Calculated properties

According to r²SCAN, O vacancy decorated with 2 F atoms near the amorphous HfO2/amorphous SiO2 interface (in the amorphous HfO2, 2.0 Å away from interface 1) (remark: one site in one model; not checked against measurements) has a binding energy (positive if bound) relative to 2 separate atoms of interstitial F 4.7 Å into the amorphous HfO2 (Fermi level at the CBM of amorphous HfO2) of -1.22 eV.